Au2 Cu1 Ni3 Sn6 (10-10) [#162], 18.3-Å-thick slab
functional: DFT (r2SCAN)
N(E) within ~0.2 eV of EF: 0.504 states/eV per atom